Calculated properties

a Ga vacancy near the interface of a HfO₂ layer on a GaN(0001) substrate (0.9 Å into GaN from interface 1, Ga-polarity (0001) face of GaN touching HfO₂, 3 bonds to N and 1 to O) was studied in HISS (remark: one site in one model; the same calculation in HSE06 missed its lab check), where its E(-2/-3) − E_V, with E_V of GaN equals 2.58 eV.
Within TASK, an Se atom replacing the N of an N dangling bond backed by two Si, near the Si₃N₄ interface on polar GaN faces (2.5 Å deep in a-Si₃N₄ on N-face GaN (0001̄), interface 2) (remark: one site in one model; the same calculation in HSE06 missed its lab check) is found to have an E(+1/0) − E_V, with E_V of GaN of 1.14 eV.
Within HISS, the nitrogen-vacancy–hydrogen complex near the interface of Al₂SiO₅-capped GaN(0001) (1.5 Å from the Al₂SiO₅/Ga-face GaN(0001) interface (interface 1), on the GaN side) (remark: one site in one model; the passivant doesn't stay bonded at the defect; includes a wider rearrangement of the stack; its depth differs with its charge; the same calculation in HSE06 missed its lab check) is found to have an E(+4/+2) − E_V, with E_V of GaN of 2.27 eV and an E(+2/0) − E_V, with E_V of GaN of 3.02 eV.
Within r²SCAN, an N vacancy with added H near the interface of Al2O3 on GaN(0001) (6.2 Å into the GaN from interface 2, the N face, (000-1), of GaN against Al2O3) (remark: one site in one model; a metastable level in HSE06; the passivant doesn't stay bonded at the defect; the same calculation in HSE06 missed its lab check) is found to have an E(+2/+1) − E_V, with E_V of GaN of 1.78 eV.